DFT results

With ωB97M-V/C-PCM//B3LYP-D4 with no outer waters, we obtain for the reaction [MoOF3(OH)(H2O)] + HF ⇌ [MoOF4(H2O)] + H2O in aqueous solution (remark: not checked against measurements, and ωB97M-V/SMD's mean absolute error on binding constants is 8.1 log units) a log10 of the equilibrium constant at 25 °C of 0.8. With PBE0-D3(BJ)//ωB97X-D3(BJ), we obtain for the gas-phase dissociation Mo(iPr)F5 → MoF5 + iPr (remark: not checked against measurements) a bond dissociation energy at 0 K of 0.99 eV. With CCSD(T)//ωB97X-D3(BJ), we obtain for the gas-phase oxidative addition Ir(MeCp) + CH3OH → IrH(CH3O)(MeCp) (remark: the same calculation in ωB97M-V missed its lab check on activation energies; strong spin-orbit coupling is left out; its basis overbinds saddles with such heavy atoms, so the barrier is probably too low) an activation enthalpy at 298 K (from separated reactants, singlet path) of -85.8 kJ/mol. With HSE06 ΔSCF on r²SCAN+rVV10 geometries, we obtain for a C atom (bonded to 3 H and Si; C-Si 1.86 Å; one of 2 alike) of intact adsorbed SiMe3(OEt) on dried a-SiO2 slab with a free OH coverage of 1.4 nm⁻² and strained Si exposed at the surface (surface coverage 0.69 nm⁻²) (remark: not checked against measurements; one small patch, and a learned potential made the glass; the surface is metastable, as it has a lower form) a core-level C 1s binding-energy shift (relative to C bonded to 3 H and Si in gaseous SiMe3(OEt)) of 0.82 eV. With r²SCAN+rVV10, we obtain for a parallel bilayer of InSe sliding from AbbA BccB to AbbA CaaC stacking (under a vertical pressure of 1 GPa, sites lettered from the bottom, anions in capitals) (remark: this method missed its lab check) a width of a shear domain wall (Frenkel-Kontorova model) of 2.84 nm. With PBE0-D3(BJ)//ωB97X-D3(BJ), we obtain for the gas-phase DEA pathway from SnF4(PH3) to F plus a SnF3(PH3)⁻ ion consisting of weakly bound subunits (remark: not checked against measurements) a thermochemical threshold energy at 0 K of 0.74 eV. With scalar-relativistic ωB97M-V, we obtain for an isolated system of one neutral cobalt atom and one neutral strontium atom (lowest electronic state found, relative to the separated-atom limit) (remark: not checked against measurements) an interaction energy (1.2 Å apart) of 38.71 eV, an interaction energy (1.3 Å apart) of 23.68 eV, an interaction energy (1.4 Å apart) of 14.43 eV, an interaction energy (1.5 Å apart) of 8.857 eV, an interaction energy (1.6 Å apart) of 5.634 eV and an interaction energy (1.8 Å apart) of 2.639 eV. Calculations on 2,2,6,6-tetramethyl-3,5-heptanedione (enol) adsorbed on W(110), with half a layer of O in threefold hollows (2×1) (associative (non-dissociative) adsorption at 0.59 nm⁻²) with r²SCAN+rVV10 yield a net Bader charge on the adsorbate of 0.04 e and a work function change on adsorption of -1.18 eV. With RPA@PBEsol//r²SCAN+rVV10, we obtain for dimethylaluminium chloride on Si(110) terminated by one H per top-layer Si atom (associative (non-dissociative) adsorption at 0.80 nm⁻²) (remark: not checked against measurements; counts from the monomer, though the vapour can be largely dimers) an adsorption energy (negative if bound) of -0.35 eV. With HSE06, we obtain for Sn on Ta's site in B-Ta2O5 in C2/c (with the pure elements as reservoirs) (remark: a hybrid suits this metal reservoir poorly; not checked against measurements) a formation energy with Fermi level in mid gap of 5.53 eV, a most stable charge with Fermi level in mid gap of -1 e, a formation energy with Fermi level at valence band top (charge 0) of 6.98 eV and a formation energy with Fermi level at valence band top (charge -1) of 7.91 eV. Calculations on star-C4 adsorbed on Rh(211) (star-C4: three bare carbon atoms around a fourth) with optB88-vdW//rev-vdW-DF2 (remark: the same calculation in rev-vdW-DF2 missed its lab check) yield a formation energy (against CH4(g) and H2(g)) of 6.77 eV. With PBEsol + transition-state theory with r²SCAN vibrations, we obtain for a missing nickel atom in Al3Ni5 in Cmmm (a < b setting) (remark: the same calculation in r2SCAN missed its lab check on diffusion in compounds) a log10 of the defect's own diffusion coefficient in cm²/s at 300 °C (along c) of -18.2.